Simulation summary

Formula  Space group  System  Method  Lowest ω_opt(Γ) (< 0 if imaginary) [cm^-1]
orthorhombic Zr3NbMn4  Pmmm  -  MACE-MPA-0 (machine-learned potential)  76.86
orthorhombic NbMoPtAl5  Pmm2  -  PET-OMAD-S (machine-learned potential)  98.89
Sr2Ni3ZnGe4  P-4m2  -  SevenNet-l3i5 (machine-learned potential)  43.09
tetragonal AgZnTe2  I-42d  -  PET-OMat-S (machine-learned potential)  37.23
tetragonal MnCo2Tl3  P4/mmm  -  DFT-PBEsol  51.20
cubic HfAuZn4  F-43m  -  PET-MAD-S 1.6 (machine-learned potential)  41.90
rhombohedral Ta7Cu6  R-3m  -  PET-MAD-S 1.6 (machine-learned potential)  66.75
tetragonal CoNi2Si2  I4/mmm  -  SevenNet-0 (machine-learned potential)  -111.0
cubic HfFe2Ge  Fm-3m  -  SevenNet-0 (machine-learned potential)  133.4
C13H9NSe  P212121  at 4 GPa  r2SCAN+D3(BJ)  34.04
monoclinic Ag5Al2  C2/c  -  PET-OMAD-S (machine-learned potential)  65.04
orthorhombic TaNb2VN4  Pmm2  (001) in-plane biaxial strain of +3%  DFT-r2SCAN  164.0